{"formula": "pristine Ru(0001)", "case": "reaction TiCl4 → TiCl3* + Cl* at a full inhibitor layer of (dimethylamino)trimethylsilane (bound by SiMe3(NMe2) → SiC5H14N* + ½ H2; 1.9 per nm²), less one molecule per cell,, surface cell area 1.57 nm²", "xc": "r2SCAN+rVV10", "remark": "an unconfirmed saddle", "Ti–Cl distance of the forming or breaking bond in the activated complex [Å]": 2.72, "Ti–Ru distance of the forming or breaking bond in the activated complex [Å]": 2.81, "Cl–Ru distance of the forming or breaking bond in the activated complex [Å]": 2.82}